Crystal	System	Theory	Remark	Change in CBM energy due to doping, with the host atom cores as reference [eV]	Band-unfolding weight of the CBM state [%]	Mn character at the bottom of the conduction band [%]	Conduction band edge spin splitting (minority minus majority) [eV]
heavily doped InGaZnO₄ (R3m) in which 1.4×10²¹ manganese atoms per cm³ replace 11.1% of the zinc atoms	crystal with separate Ga and Zn layers, neutral dopants in a periodic supercell, undoped r2SCAN lattice parameters, without SOC	LAK on r²SCAN geometries	not checked against measurements	0.039	96	2.5	0.020
Mn-doped 2H-WS₂ (P63/mmc) with 4.17% of W sites substituted (7.7×10²⁰ cm⁻³)	3D bulk layered phase, charge-neutral ordered dopants, undoped r2SCAN+rVV10 cell, mm2 dopant site, no spin-orbit	LAK on r²SCAN+rVV10 geometries	not checked against measurements; another form is close in energy, and other methods may prefer it	0.040	84	4.2	-0.077